First-principles data

P-4m2 InGaP2(100) [zincblende (110)] on F-43m ZnSe(110) by r2SCAN+rVV10 (remark: not checked against measurements) => E_v(InGaP2) - E_v(ZnSe) 0.50 eV, E_c(InGaP2) - E_c(ZnSe) 0.10 eV
cubic ZnTe(110)/cubic BAs(110) by r2SCAN+rVV10 with HSE06 band edges => E_v(ZnTe) - E_v(BAs) -0.77 eV, E_c(ZnTe) - E_c(BAs) -0.49 eV